Calculated properties

| Crystal | Space group | Method | Result |
|---|---|---|---|
| Rb2TlAlO4 | I-4 | r2SCAN | in-plane (ab) electron effective mass 0.53 m_0; electron effective mass along c 0.52 m_0 |
| Au1 Cu4 Zn4 | No. 139 | r2SCAN | spectral reflectance R(λ) at 450 nm 60 %; spectral reflectance R(λ) at 550 nm 57 %; spectral reflectance R(λ) at 633 nm 82 %; spectral reflectance R(λ) at 650 nm 86 % |